Task: estimate the PET-OMAD-S (machine-learned potential) result for In2Al2P3As (space group P-4m2) (remark: without LO-TO splitting).
Answer: top zone-centre optical mode 412 cm^-1

Task: estimate the LAK result for V5Mo2 (space group I4/mmm).
Answer: DOS near EF (about ±0.2 eV) 1.199 states/eV per atom